DFT results

Crystal, Case, Theory, Remark, Result
"amorphous multicomponent oxide with In, Ga and Zn cations in a mole ratio of 5:1:6", "O atom (neighbours Zn at 2.01 Å (which has 5 O), Zn at 2.02 Å (4 O), Zn at 2.12 Å (4 O), In at 2.21 Å (5 O)), defect-free, melt-quenched sample 7, broadened by 1 eV, energy scale aligned to the experimental peak of ZnO", r2SCAN with a full core hole, such values missed their lab check; a learned potential made the glass, oxygen K-edge XAS onset (0.25 Mb cross-section threshold) 531.49 eV; center of mass of the O K-edge XAS spectrum between 528 and 548 eV 538.32 eV; oxygen K-edge absorption peak energy (1st of 2 peaks) 533.8 eV; O K-edge photoabsorption peak location (no. 2 of 2) 536.2 eV
amorphous In-Ga-Zn oxide (In:Ga:Zn = 1:3:6), "O atom (neighbours Ga at 1.94 Å (which has 4 O), Zn at 2.00 Å (5 O), Zn at 2.03 Å (4 O), In at 2.17 Å (5 O); 2.52 Å from the defect) at an O vacancy (charge +2; the missing O was bonded to 1 In, 1 Ga and 2 Zn; nearest metals Ga at 2.2 Å, Zn at 2.2 Å, Zn at 2.3 Å, In at 2.5 Å and Zn at 2.9 Å), 1 eV broadening, energy scale calibrated to ZnO's measured peak", r2SCAN with half a core hole, such values missed their lab check; a learned potential made the glass, oxygen K-edge XAS onset (0.25 Mb cross-section threshold) 532.22 eV; center of mass of the O K-edge XAS spectrum between 528 and 548 eV 538.76 eV; oxygen K-edge absorption peak energy (1st of 2 peaks) 537.5 eV; O K-edge photoabsorption peak location (no. 2 of 2) 543.0 eV
"amorphous multicomponent oxide with In, Ga and Zn cations in a mole ratio of 4:1:1", "O atom (of a hydroxyl; neighbours Zn at 2.06 Å (which has 4 O), Zn at 2.15 Å (4 O), In at 2.25 Å (6 O); H at 0.973 Å; 0.97 Å from the defect) at interstitial H (charge +1; as a hydroxyl; nearest metals Zn at 2.4 Å, Zn at 2.5 Å, In at 2.6 Å, Ga at 2.6 Å and Ga at 2.8 Å), 1 eV broadening, energies calibrated against the measured ZnO peak", r2SCAN with a full core hole, such values missed their lab check; a learned potential made the glass, oxygen K-edge XAS onset (0.25 Mb cross-section threshold) 533.64 eV; center of mass of the O K-edge XAS spectrum between 528 and 548 eV 539.20 eV; oxygen K-edge absorption peak energy (1st of 2 peaks) 535.7 eV; O K-edge photoabsorption peak location (no. 2 of 2) 537.4 eV
amorphous InGaO_x (In/Ga = 1/5), "O atom (neighbours Ga at 1.82 Å (which has 4 O), Ga at 1.97 Å (5 O), In at 2.19 Å (5 O)), defect-free, melt-quenched sample 4, broadened by 1 eV, energy scale aligned to the experimental peak of ZnO", r2SCAN with a full core hole, such values missed their lab check; a learned potential made the glass, oxygen K-edge XAS onset (0.25 Mb cross-section threshold) 531.97 eV; center of mass of the O K-edge XAS spectrum between 528 and 548 eV 538.35 eV; oxygen K-edge absorption peak energy (1st of 4 peaks) 533.1 eV; O K-edge photoabsorption peak location (no. 2 of 4) 535.4 eV; O K-edge XAS peak energy E_peak (3rd of 4) 539.7 eV; energy position of peak 4 of 4 in the O K-edge X-ray absorption near-edge structure 544.0 eV
amorphous InGaO_x (In/Ga = 1/1), "O atom (neighbours Ga at 1.90 Å (which has 4 O), In at 2.11 Å (5 O), In at 2.22 Å (6 O), Ga at 2.34 Å (6 O)), defect-free, melt-quenched sample 6, broadened by 1 eV, energy scale aligned to the experimental peak of ZnO", r2SCAN with half a core hole, such values missed their lab check; a learned potential made the glass, oxygen K-edge XAS onset (0.25 Mb cross-section threshold) 531.75 eV; center of mass of the O K-edge XAS spectrum between 528 and 548 eV 538.69 eV; oxygen K-edge absorption peak energy (1st of 4 peaks) 534.2 eV; O K-edge photoabsorption peak location (no. 2 of 4) 537.1 eV; O K-edge XAS peak energy E_peak (3rd of 4) 540.3 eV; energy position of peak 4 of 4 in the O K-edge X-ray absorption near-edge structure 542.8 eV
"amorphous multicomponent oxide with In, Ga and Zn cations in a mole ratio of 10:1:1", "O atom (neighbours In at 2.09 Å (which has 5 O), In at 2.13 Å (5 O), In at 2.22 Å (6 O), In at 2.60 Å (6 O)), defect-free, melt-quenched sample 6, broadened by 1 eV, energy scale aligned to the experimental peak of ZnO", r2SCAN with half a core hole, such values missed their lab check; a learned potential made the glass, oxygen K-edge XAS onset (0.25 Mb cross-section threshold) 530.93 eV; center of mass of the O K-edge XAS spectrum between 528 and 548 eV 538.06 eV; oxygen K-edge absorption peak energy (1st of 3 peaks) 532.3 eV; O K-edge photoabsorption peak location (no. 2 of 3) 535.1 eV; O K-edge XAS peak energy E_peak (3rd of 3) 538.2 eV
amorphous InGaO_x (In/Ga = 1/2), O atom (of those within 4 Å) whose 1s level changes most at an O vacancy (charge 0), LAK with a full core hole on r2SCAN geometries, such values missed their lab check; a learned potential made the glass; some sites may ionize in a larger cell; some sites include a lasting rearrangement of the glass, "mean of 33 site-resolved O K-edge NEXAFS onsets (threshold of 0.25 Mb, spectra broadened by 1 eV and calibrated to the experimental peak of ZnO) 531.89 eV; O K-edge onset (σ = 0.25 Mb, 1 eV broadening, calibrated to expt. ZnO peak, min. of 33 sites) 530.07 eV; highest site-resolved O K-edge NEXAFS onset (33 sites, threshold of 0.25 Mb, spectra broadened by 1 eV and calibrated to the experimental peak of ZnO) 532.77 eV; 1σ spread in the O K-edge onset energy across 33 sites 0.62 eV; mean O K-edge absorption onset over the 4 sites bonded to 3 Ga (cross-section threshold 0.25 Mb, 1 eV broadening, calibrated to the measured ZnO peak) 532.61 eV; average O K-edge XAS onset for the 9 atoms with 2 In and 1 Ga nearest neighbors (σ_abs = 0.25 Mb, 1 eV broadening, calibrated against the measured peak of ZnO) 531.56 eV"
amorphous InGaO_x (In/Ga = 2/1), "O atom (neighbours Ga at 2.07 Å (which has 6 O), In at 2.11 Å (6 O), In at 2.14 Å (6 O), In at 2.42 Å (7 O); 3.67 Å from the defect) at an O vacancy (charge +2; the missing O was bonded to 2 In and 2 Ga; nearest metals In at 1.8 Å, Ga at 2.1 Å, In at 2.2 Å, Ga at 2.6 Å and Ga at 3.4 Å), 1 eV broadening, energies calibrated against the measured ZnO peak", r2SCAN with a full core hole, such values missed their lab check; a learned potential made the glass; includes a lasting rearrangement of the glass, oxygen K-edge XAS onset (0.25 Mb cross-section threshold) 531.82 eV; center of mass of the O K-edge XAS spectrum between 528 and 548 eV 538.32 eV; oxygen K-edge absorption peak energy (1st of 2 peaks) 534.0 eV; O K-edge photoabsorption peak location (no. 2 of 2) 537.4 eV
amorphous In-Ga-Zn oxide (In:Ga:Zn = 2:3:1), "O atom (neighbours Ga at 1.82 Å (which has 4 O), Ga at 1.84 Å (4 O), Zn at 2.09 Å (5 O)), defect-free, quenched sample 5, 1 eV broadening, energy scale calibrated to ZnO's measured peak", r2SCAN with half a core hole, such values missed their lab check; a learned potential made the glass, oxygen K-edge XAS onset (0.25 Mb cross-section threshold) 532.43 eV; center of mass of the O K-edge XAS spectrum between 528 and 548 eV 539.29 eV; oxygen K-edge absorption peak energy (1st of 5 peaks) 534.9 eV; O K-edge photoabsorption peak location (no. 2 of 5) 536.4 eV; O K-edge XAS peak energy E_peak (3rd of 5) 537.8 eV; energy position of peak 4 of 5 in the O K-edge X-ray absorption near-edge structure 542.7 eV
amorphous InGaZnO4 quenched at 270 K/ps, "O atom (neighbours Ga at 1.80 Å (which has 4 O), Ga at 1.91 Å (5 O), In at 2.18 Å (5 O); 1.93 Å from the defect) at an O vacancy (charge +2; the missing O was bonded to 1 In, 2 Ga and 1 Zn; nearest metals Ga at 2.1 Å, In at 2.2 Å, Ga at 2.3 Å, Zn at 2.4 Å and Ga at 3.6 Å), 1 eV broadening, energies calibrated against the measured ZnO peak", r2SCAN with half a core hole, such values missed their lab check; a learned potential made the glass, oxygen K-edge XAS onset (0.25 Mb cross-section threshold) 532.40 eV; center of mass of the O K-edge XAS spectrum between 528 and 548 eV 538.67 eV; O K-edge absorption peak energy (single peak) 535.9 eV
"amorphous multicomponent oxide with In, Ga and Zn cations in a mole ratio of 2:1:1", O atom (of those within 4 Å) whose 1s level changes most at an O vacancy (charge 0), r2SCAN with half a core hole, such values missed their lab check; a learned potential made the glass; some sites may ionize in a larger cell; some sites include a lasting rearrangement of the glass, "mean of 33 site-resolved O K-edge NEXAFS onsets (threshold of 0.25 Mb, spectra broadened by 1 eV and calibrated to the experimental peak of ZnO) 531.23 eV; O K-edge onset (σ = 0.25 Mb, 1 eV broadening, calibrated to expt. ZnO peak, min. of 33 sites) 530.36 eV; highest site-resolved O K-edge NEXAFS onset (33 sites, threshold of 0.25 Mb, spectra broadened by 1 eV and calibrated to the experimental peak of ZnO) 532.05 eV; 1σ spread in the O K-edge onset energy across 33 sites 0.42 eV; average O K-edge XAS onset for the 4 atoms with 2 In and 1 Ga nearest neighbors (σ_abs = 0.25 Mb, 1 eV broadening, calibrated against the measured peak of ZnO) 531.55 eV; mean O K-edge NEXAFS onset of the 6 sites having 2 In, 1 Ga and 1 Zn as bonded neighbours (threshold of 0.25 Mb, spectra broadened by 1 eV and calibrated to the experimental peak of ZnO) 531.55 eV"
amorphous GaZnO_x (Ga/Zn = 1/1), "O atom (neighbours Ga at 1.88 Å (which has 5 O), Zn at 1.96 Å (5 O), Zn at 2.00 Å (4 O), Zn at 2.13 Å (5 O)), defect-free, melt-quenched sample 3, broadened by 1 eV, energy scale aligned to the experimental peak of ZnO", LAK with a full core hole on r2SCAN geometries, such values missed their lab check; a learned potential made the glass, oxygen K-edge XAS onset (0.25 Mb cross-section threshold) 532.29 eV; center of mass of the O K-edge XAS spectrum between 528 and 548 eV 538.92 eV; oxygen K-edge absorption peak energy (1st of 2 peaks) 534.4 eV; O K-edge photoabsorption peak location (no. 2 of 2) 540.0 eV